{"formula": "initially bare Si(100), with buckled dimers (p(2×2)), after adding 10.2 Cl per nm²", "case": "one impact of a neutral 15 eV Ar atom, incident along the normal, aimed at a point 0.1 Å from the highest Si atom, on a line that passes 1.85 Å from Cl 1.0 Å above the top and 0.10 Å from Si at the top, slab at 0 K, at the moment of the greatest force on the projectile", "xc": "PBEsol on r²SCAN geometries", "remark": "not checked against measurements; one trajectory, not a mean", "system potential energy measured from that of the unperturbed target and the free projectile [eV]": 8.57}